DFT results

* ordered RbBa₀.₅Sr₀.₅Sb in No. 115: SCAN+rVV10 volume per atom 46.7 Å³/atom
* CdScS₂ in No. 166: AM05 volume per atom 19.5 Å³/atom